First-principles data

WTiSi2 [Pmc2_1] (uniaxial strain ∥ [010]: -1.5%) was studied in PBEsol, where its volume equals 14.1 Å³/atom.
HfTiSi2O8 [I-4m2] was studied in LDA (remark: doubtful: it includes the strain energy of another functional's geometry), where its formation energy equals -3.38 eV/atom.
Within r2SCAN, Pb2HfSnO6 [P4/mmm] (at 5 gigapascals) is found to have a volume of 13.4 Å³/atom.
MnBiBO4 [Cmce] was studied in PBE+U, where its magnetic moment equals 0.00 μB/atom.